harmonic transition-state theory on optB88-vdW//rev-vdW-DF2 run on *CH2C(O)CC(C)O + *O → *CHC(O)CC(C)O + *OH on Mo(321) (remark: the same calculation in rev-vdW-DF2 missed its lab check on barriers) finished: common logarithm of the rate constant of the forward reaction in s⁻¹ per site, at 200 °C and unit coverages = 1.3, common logarithm of the rate constant of the forward reaction in s⁻¹ per site, at 300 °C and unit coverages = 3.3, common logarithm of the rate constant of the forward reaction in s⁻¹ per site, at 400 °C and unit coverages = 4.8, log10 of the site-normalized backward rate constant in s⁻¹ at unit coverages, 300 °C = 4.6
harmonic transition-state theory on rev-vdW-DF2 run on surface reaction Ti(CH3)Br3* + H* → TiBr3* + CH4* on the Al-terminated Al3Ti(110) surface (remark: this method missed its lab check on barriers) finished: common logarithm of the rate constant of the forward reaction in s⁻¹ per site, at 200 °C and unit coverages = 3.3, common logarithm of the rate constant of the forward reaction in s⁻¹ per site, at 300 °C and unit coverages = 5.1, common logarithm of the rate constant of the forward reaction in s⁻¹ per site, at 400 °C and unit coverages = 6.4